When hydrogen at an interstitial site in sinoite (Si2N2O) (spin magnetic moments of 0 and 1 μB in charge states +1 and 0, respectively) is calculated with DD-r2SCAN (remark: a lower electronic state was found; one charge is never the lowest (negative U); from an extrapolated curve; such values missed their lab check), the relaxation energy (charge 0, from the geometry of charge +1) is 3.40 eV. When a substitutional aluminum impurity at the zinc site in cubic ZnSe (under the most favourable growth conditions for the dopant, Δμ_Al = -0.07 eV and Δμ_Zn = 0 eV relative to the elemental phases) is calculated with r2SCAN with HSE06 band edges + a hydrogenic model with r2SCAN's band mass (remark: not checked against measurements), the formation energy with Fermi level at valence band top (charge 0) is 0.87 eV. We ran scalar-relativistic ωB97M-V on the Be–Ga pair (neutral atoms, isolated) (lowest state identified, atoms colliding head-on, vs. initial relative kinetic energy) (remark: not checked against measurements) and found that its distance of closest approach (at 1000 eV) is 0.3025 Å and its distance of closest approach (at 3000 eV) is 0.1835 Å. When h-BN-like Al0.75Sc0.25N with 8.33% Ga substitution on the cation sublattice, layers constrained to be planar (in-plane cell vectors of the wurtzite phase's (0001) plane scaled by 0% biaxial strain, one special quasi-random Al32Sc12Ga4N48 cell) is calculated with r2SCAN+rVV10 (remark: not checked against measurements), the lattice constant a is 3.224 Å and the lattice constant c is 4.511 Å. We ran LAK ΔSCF on r2SCAN geometries on a Ti atom (bonded to 5 N at 1.93 to 2.15 Å; 2.2 Å from the defect's centre; 0.3 Å into the electrode from the electrode's outer plane) at an O vacancy (1.9 Å into the amorphous Al2O3 from the electrode's outer plane) in a stack of TiN(001)–amorphous Al2O3–TiN(001) junction with O added at an areal density of 5.2 nm⁻² (remark: atoms' shifts narrowly missed their lab check; one small model of the interface; the stack has a lower, rebuilt form) and found that its core-level Ti 2p binding-energy shift (relative to the same atom without the defect) is -0.60 eV. We ran HSE06 on r2SCAN geometries on an O atom (bonded to 3 In and 1 Zn; 3.42 Å from the defect) at interstitial H (charge +1; as a hydroxyl; nearest metals In at 2.5 Å, Zn at 2.6 Å, In at 2.8 Å, In at 2.8 Å and Zn at 2.8 Å) in amorphous 3:1:1 indium-gallium-zinc oxide (remark: such values missed their lab check; a learned potential made the glass; includes a lasting rearrangement of the glass) and found that its quadrupole coupling C_Q of ¹⁷O is 1.93 MHz. When an In atom (bonded to 6 O; 3.24 Å from the defect) at interstitial H (charge -1; as a hydroxyl; nearest metals In at 2.4 Å, Zn at 2.5 Å, Ga at 2.6 Å, Zn at 2.9 Å and In at 3.0 Å) in glassy InGaZnO4 is calculated with DFT (r2SCAN) (remark: not checked against measurements; a learned potential made the glass; the structure isn't a minimum in HSE06; it may ionize in a larger cell; metals trap two of the electrons, and in HSE06 such forms are almost never as stable as charge +1; without the cell's charged background, about 0.2 eV higher per unit of positive charge; with the core hole its sign may differ), the initial-state In 1s binding-energy shift (relative to its element's mean in the defect-free film) is -0.25 eV and the initial-state In 1s binding-energy shift (relative to the same atom without the defect) is 0.06 eV. When the reaction Rh(CH3C(O)CHC(CH2)O)(acac)2* → Rh(acac)2* + CH3C(O)CHC(CH2)O* on Si-terminated MnP-type RhSi(011) (axes b < a < c) (acac: acetylacetonate) is calculated with rev-vdW-DF2 (remark: this method puts whole depositions too far uphill), the reaction energy (each species adsorbed separately) is -1.48 eV.